DFT results

## Na2Si2O5 (amorphous), reaction Na-O + H2 → Na-H + H-O of one molecule with one Na-O bond, at one 2.41 Å bond picked for a low transition state, with the attacked Na bonded to 4 O, and the leaving O to 1 Si and 4 Na at angles of 76°, 89°, 112° and 137° to the bond, before the molecule comes
r2SCAN+rVV10 results
remark: a learned potential made the glass
net atomic charge on the attacked Na (Bader): 0.88 e
q_Bader(leaving O): -1.63 e